{"formula": "a free neutral Mo atom", "case": "lowest spin-unrestricted state found", "xc": "scalar-relativistic r²SCAN", "net number of unpaired spins": 6, "highest occupied orbital energy [eV]": -4.82}
{"formula": "an isolated pair of neutral Ga and Rh atoms", "case": "lowest electronic state found, spin-unrestricted", "xc": "scalar-relativistic PBE0", "remark": "unlike r2SCAN's", "excess of α over β electrons at an interatomic distance of 0.3 Å": 2}